{"formula": "H diffusion into the stepped Rh(211) surface", "case": "θ_H = 1.4 atoms/nm², lowest subsurface minimum ≤ 2.15 Å deep → lowest minimum 2.15–4.3 Å deep, tunneling excluded", "xc": "r2SCAN+rVV10 + harmonic transition-state theory on rescaled rev-vdW-DF2 geometries and vibrations", "remark": "the same calculation in rev-vdW-DF2 missed its lab check; the slab may have a lower magnetic state", "log₁₀(k/s⁻¹) at 200 °C": 6.3, "log₁₀(k/s⁻¹) at 300 °C": 7.5, "log₁₀(k/s⁻¹) at 400 °C": 8.3}
{"formula": "P penetration into Pd(111)", "case": "P at 1.7 at./nm², from its strongest binding site on the surface to its strongest within 2.15 Å below it", "xc": "BEEF-vdW + harmonic transition-state theory on rescaled rev-vdW-DF2 geometries and vibrations", "remark": "not checked against measurements", "log₁₀(k/s⁻¹) at 200 °C": 3.4, "log₁₀(k/s⁻¹) at 300 °C": 5.0, "log₁₀(k/s⁻¹) at 400 °C": 6.2}
{"formula": "outward migration of nitrogen at Cu(100)", "case": "5.1 N/nm² adlayer (3/cell), weakest-bound atom, 2.15–4.3 Å deep → subsurface ≤ 2.15 Å deep, most stable site of each range, rest on the surface", "xc": "BEEF-vdW + harmonic transition-state theory on rescaled rev-vdW-DF2 geometries and vibrations", "remark": "not checked against measurements", "log₁₀(k/s⁻¹) at 200 °C": 3.0, "log₁₀(k/s⁻¹) at 300 °C": 4.8, "log₁₀(k/s⁻¹) at 400 °C": 6.0}
{"formula": "SiBCN (amorphous, 8 at% H, model formula Si28B24N54C8H10)", "case": "reaction Si-N + CH3OH → Si-OCH3 + H-N of one molecule with one Si-N bond, at one 1.77 Å bond picked for a low transition state, with the attacked Si bonded to 3 N and 1 C, and the leaving N to 1 H, 1 B and 1 Si at angles of 108° and 146° to the bond", "xc": "transition-state theory on r2SCAN+rVV10", "remark": "not checked against measurements; the glass is a bond-switching model; other bonds change too; this glass's gap and easiest reactions may be those of defects; may be several orders of magnitude too high; no tunnelling or back reaction", "log10 of the first-order rate constant in s⁻¹ at 25 °C for a molecule adjacent to the bond": 10.6, "decadic logarithm of the rate in s⁻¹, normalised per bond, with the dissolved molecules in equilibrium with 1 bar of gas at 25 °C": 5.6}